Computed values

At the LDA level, the (010) surface of LiO3 (space group Imm2) (12.4 Å film) shows a calculated bandgap energy of 0.00 eV.